Formula & Method & Remark & Formation energy (against CH4(g), NH3(g) and H2(g)) [eV] \\
\hline
CH$_{3}$CH(C)NCHCNC(CH$_{2}$)CH$_{2}$/Ni(111) & r²SCAN+rVV10//rev-vdW-DF2 & the same calculation in rev-vdW-DF2 missed its lab check & 9.93 \\